{"compound": "AlGaCu2O4", "space_group": "Pmma, No. 51", "system": "neutral F interstitial, 32-atom cell, from the pure elements", "method": "GGA-PBEsol", "formation enthalpy [eV]": -1.5}
{"compound": "ZnHf4N2", "space_group": "P21/m, No. 11", "system": "neutral H interstitial, 28-atom cell, from the pure elements", "method": "r2SCAN+D3(BJ)", "formation enthalpy [eV]": -0.7}
{"compound": "Na2Ti6O13", "space_group": "C2/m", "system": "neutral O vacancy (site 2 of 7), 42-atom cell, from the pure elements", "method": "r2SCAN+D3(BJ)-ATM", "formation enthalpy [eV]": 6.0}
{"compound": "SnGa2In2O8", "space_group": "C2/m, No. 12", "system": "neutral antisite In on the Ga sublattice, 39-atom cell, from the pure elements", "method": "GGA-PBEsol", "formation enthalpy [eV]": 0.8}
{"compound": "SnSi2Ge3", "space_group": "Cc, No. 9", "system": "neutral Sn self-interstitial, 36-atom cell, from the pure elements", "method": "HSE", "remark": "doubtful: it includes the strain energy of another functional's geometry", "formation enthalpy [eV]": 4.8}
{"compound": "Hg2CdS3", "space_group": "C2, No. 5", "system": "neutral Cu interstitial, 24-atom cell, from the pure elements", "method": "optB88-vdW", "remark": "doubtful: it includes the strain energy of another functional's geometry", "formation enthalpy [eV]": 1.2}
{"compound": "Pd2Te3", "space_group": "P-3m1, No. 164", "system": "neutral Pd monovacancy (7-fold site), 30-atom cell, Te-rich", "method": "HSE", "remark": "doubtful: it includes the strain energy of another functional's geometry", "formation enthalpy [eV]": 0.5}
{"compound": "MoTaS3Se", "space_group": "R3m, No. 160", "system": "neutral Se monovacancy, 24-atom cell, from the pure elements", "method": "r2SCAN+D3(BJ)", "formation enthalpy [eV]": 3.2}
{"compound": "Ni5GeSi", "space_group": "P4/mmm, No. 123", "system": "neutral antisite Si on the Ge sublattice, 28-atom cell, from the pure elements", "method": "BLYP", "remark": "doubtful: it includes the strain energy of another functional's geometry", "formation enthalpy [eV]": -0.7}
{"compound": "Hg7Se2Te5", "space_group": "Cm, No. 8", "system": "neutral Hg monovacancy (site 7 of 7), 42-atom cell, from the pure elements", "method": "LDA", "remark": "doubtful: it includes the strain energy of another functional's geometry", "formation enthalpy [eV]": 2.2}
{"compound": "Cu3RhMg4", "space_group": "P4/mmm, No. 123", "system": "neutral Cu monovacancy (site 1 of 3), 32-atom cell, from the pure elements", "method": "WC", "remark": "doubtful: it includes the strain energy of another functional's geometry", "formation enthalpy [eV]": 0.5}
{"compound": "Fe2ScYCGe2", "space_group": "Cm, No. 8", "system": "neutral antisite Fe on the C sublattice, 28-atom cell, from the pure elements", "method": "PET-OMat-S (machine-learned potential)", "formation enthalpy [eV]": 2.6}
{"compound": "Mo3WS4Se2Te2", "space_group": "P3m1, No. 156", "system": "neutral Mo monovacancy (next to 6 Te), 36-atom cell, from the pure elements", "method": "PET-MAD-S 1.6+D3(BJ) (machine-learned potential)", "formation enthalpy [eV]": 2.3}
{"compound": "Zn7S3Te4", "space_group": "Imm2", "system": "neutral S vacancy (site 1 of 2), 28-atom cell, from the pure elements", "method": "WC", "remark": "doubtful: it includes the strain energy of another functional's geometry", "formation enthalpy [eV]": 3.7}
{"compound": "RuZr2Ge2", "space_group": "P4/mbm, No. 127", "system": "neutral Zr monovacancy, 30-atom cell, from the pure elements", "method": "r²SCAN", "formation enthalpy [eV]": 3.3}
{"compound": "AlPtCa", "space_group": "Pbcm, No. 57", "system": "neutral antisite Pt on the Ca sublattice, 24-atom cell, from the pure elements", "method": "PET-MAD-S 1.6 (machine-learned potential)", "formation enthalpy [eV]": 1.1}